crystal & symmetry & case & theory & remark & result \\
\hline
one Tl interstitial in FSG (SiOF) with 7% F & - & E$_{F}$ = E$_{CBM}$ − E$_{g}$/2 & PBEsol on r²SCAN geometries & not checked against measurements; the glass is a bond-switching model & thermodynamically stable charge state 1 e \\
single Ir interstitial in amorphous SiOₓ, x = 1.75 & - & E$_{F}$ = E$_{CBM}$ − E$_{g}$/2 & r²SCAN & not checked against measurements; the glass is a bond-switching model; no lower charge was tried & thermodynamically stable charge state -1 e \\
cubic AlAs & F$\bar{4}$3m & H interstitial at the As-core 30° Shockley partial dislocation, Burgers vector 1/6⟨112⟩, line along ⟨110⟩, glide plane (111), core structure: glide set, with its core atoms paired along the line, one defect per 16.1 Å of line & HSE06 on r²SCAN geometries & not checked against measurements & ground-state charge of the core-segregated defect with E$_{F}$ at the middle of the band gap -1 e; most stable charge state in the bulk with the Fermi level at mid-gap -1 e; Fermi level above the bulk VBM at which the defect in the bulk changes between charge states +1 and -1 1.04 eV \\
an extra Ni atom in amorphous GeS2 & - & Fermi level at mid-gap & HSE06 on r²SCAN geometries & not checked against measurements; a learned potential made the glass; the guest binds to a flaw of the glass in some cells & thermodynamically stable charge state 0.00 e \\
an extra Ag atom in amorphous Zn2SiO4 & - & Fermi level at mid-gap & PBEsol on r²SCAN geometries & not checked against measurements; a learned potential made the glass & thermodynamically stable charge state 1 e \\
Co interstitial in a-ZrSiO$_{4}$ & - & E$_{F}$ = E$_{CBM}$ − E$_{g}$/2 & DD-PBE0 on r²SCAN geometries & not checked against measurements; a learned potential made the glass & thermodynamically stable charge state 2 e \\
ZnSe & F-43m & N on Se's site at the Se core of the 30° Shockley partial, Burgers vector 1/6⟨112⟩, line along ⟨110⟩, glide plane (111), lowest core structure found, one defect per 16.0 Å of line & HSE06 on r²SCAN geometries & not checked against measurements & ground-state charge of the core-segregated defect with E$_{F}$ at the middle of the band gap 1 e; most stable charge state in the bulk with the Fermi level at mid-gap -1 e \\
Zn interstitial in a-MgSiO$_{3}$ & - & E$_{F}$ = E$_{CBM}$ − E$_{g}$/2 & r²SCAN & not checked against measurements; a learned potential made the glass & thermodynamically stable charge state 2 e \\
hexagonal SiC & P6$_{3}$mc & Li_i at a pure-edge threading dislocation with b = 1/3⟨11-20⟩, 4H crystal, dislocation running along [0001], b = 1/3⟨11-20⟩, plane of glide (1$\bar{1}$00), energetically preferred core of those found, line coverage of one defect per 10.1 Å & HSE06 on r²SCAN geometries & not checked against measurements & ground-state charge of the core-segregated defect with E$_{F}$ at the middle of the band gap -1 e; most stable charge state in the bulk with the Fermi level at mid-gap 1 e; +1/-1 charge-state transition energy at the dislocation core, referenced to the bulk valence band edge 1.38 eV \\
Ag interstitial in a-HfO$_{2}$ & - & E$_{F}$ = E$_{CBM}$ − E$_{g}$/2 & r²SCAN+rVV10 on r²SCAN geometries & not checked against measurements; a learned potential made the glass & thermodynamically stable charge state 1 e \\
interstitial Mg impurity in hydrogenated silicon carbonitride dielectric (amorphous SiCN:H, [H] = 21 at.%) & - & E$_{F}$ = E$_{CBM}$ − E$_{g}$/2 & r²SCAN & not checked against measurements; the glass is a bond-switching model; no lower charge was tried; the guest binds to a flaw of the glass in some cells & thermodynamically stable charge state 0.00 e \\
cubic InP & F$\bar{4}$3m & substitutional Ge on the In site at the In-core 90° Shockley partial, Burgers vector 1/6⟨112⟩, line along ⟨110⟩, glide plane (111), core structure: glide set, with the double-period reconstruction, one defect per 16.7 Å of line & HSE06 on r²SCAN geometries & not checked against measurements & ground-state charge of the core-segregated defect, Fermi level 64% of the gap above the valence band edge 1 e; lowest-formation-energy charge state in the bulk crystal, E$_{F}$ − E$_{V}$ = 64% of E$_{g}$ 1 e \\
an extra Zn atom in amorphous La2O3 & - & Fermi level at mid-gap & HSE06 on r²SCAN geometries & not checked against measurements; a learned potential made the glass & thermodynamically stable charge state 2 e \\
an extra Rh atom in amorphous MgSiO3 & - & Fermi level at mid-gap & r²SCAN+rVV10 on r²SCAN geometries & not checked against measurements; a learned potential made the glass & thermodynamically stable charge state 1 e \\
cubic Si & Fd$\bar{3}$m & N_i at the Frank partial (vacancy type), Burgers vector 1/3⟨111⟩, line along ⟨110⟩, fault plane (111), core structure: 5/7 ring, with every atom fourfold, one defect per 15.4 Å of line & HSE06 on r²SCAN geometries & not checked against measurements & ground-state charge of the core-segregated defect with E$_{F}$ at the middle of the band gap 0.00 e; most stable charge state in the bulk with the Fermi level at mid-gap 0.00 e; +1/0 charge-state transition energy at the dislocation core, referenced to the bulk valence band edge 0.40 eV; 0/-1 charge-state transition energy at the dislocation core, referenced to the bulk valence band edge 0.81 eV; Fermi level above the bulk VBM at which the defect in the bulk changes between charge states +1 and 0 0.52 eV; Fermi level above the bulk VBM at which the defect in the bulk changes between charge states 0 and -1 0.87 eV \\
an extra Hf atom in amorphous Si3N4 & - & Fermi level at mid-gap & PBEsol on r²SCAN geometries & not checked against measurements; a learned potential made the glass; no lower charge was tried; the guest binds to a flaw of the glass in some cells; this method may prefer other sites & thermodynamically stable charge state 0.00 e \\